According to PET-OMat-S (machine-learned potential), Zr5SiN8 [R-3m] (remark: doubtful: the cell and its end members may not have kept one structure) has an energy relative to the composition-weighted average of Si₃N₄ and Zr₃N₄ in their Fd3̄m forms of 172.5 meV per atom.